| crystal | space group | case | method | surface energy [J/m²] |
|---|---|---|---|---|
| zinc nickel oxide ZnNi2O4 | I41/a | (121) face | r²SCAN | 1.42 |